Calculated properties

compound	space group	functional	effective mass of electrons [m_e]
Sc$_2$InYN$_4$	P2/m	MN15-L	0.31
YTeH	P6$_3$/mmc	r²SCAN	0.36